Within DFT-PBEsol, the (11-20) surface of Ca2Cu2PAs (P-6m2) (8.1 Å film) is found to have a surface energy of 1.16 J/m².

Within hybrid DFT (HSE06), the (10-10) facet of Ni5Si (P-62m) (slab thickness = 11.0 Å) (remark: doubtful: it includes the strain energy of another functional's geometry) is found to have a surface energy of 2.33 J/m².

The (0001) surface of Ta2W5 (R-3m) (12.9 Å film) was studied in rMS-RPBEl (remark: doubtful: it includes the strain energy of another functional's geometry), where its surface energy equals 3.63 J/m².

Within HSE12, the (010) facet of ordered NbNiGe0.5Si0.5 (Pmc21) (slab thickness = 21.3 Å) (remark: doubtful: it includes the strain energy of another functional's geometry) is found to have a surface energy of 2.71 J/m².

Within vdW-DF3-opt2, the (100) facet of SrNiAgGe (P4/nmm) (slab thickness = 7.9 Å) (remark: doubtful: it includes the strain energy of another functional's geometry) is found to have a surface energy of 0.83 J/m².

Within hybrid DFT (HSE06), the (010) facet of CaLaCuTe3 (P21/m) (slab thickness = 8.6 Å) is found to have a surface energy of 0.53 J/m².

The (0001) facet of Co3Ga4 (R-3m) (slab thickness = 12.8 Å) was studied in DFT (r2SCAN), where its surface energy equals 1.50 J/m².

Within rMS-RPBEl, the (11-20) facet of InSnSb (P3m1) (slab thickness = 10.7 Å) (remark: doubtful: it includes the strain energy of another functional's geometry) is found to have a surface energy of 0.36 J/m².

Within hybrid DFT (HSE06), the (10-10) facet of Y6MnSn2 (P-62m) (slab thickness = 7.0 Å) (remark: doubtful: it includes the strain energy of another functional's geometry) is found to have a surface energy of 1.10 J/m².

The (10-10) surface of WCo5 (P-62m) (15.1 Å film) was studied in MACE-MPA-0 (machine-learned potential), where its surface energy equals 2.94 J/m².

The (001) surface of CaPtGe (P21/c) (3.5 Å film) was studied in HISS (remark: doubtful: it includes the strain energy of another functional's geometry), where its surface energy equals 1.27 J/m².

Within r2SCAN+SOC, the (110) facet of Mg3IrAu2 (P4/mmm) (slab thickness = 4.4 Å) (remark: doubtful: it includes the strain energy of another functional's geometry) is found to have a surface energy of 1.17 J/m².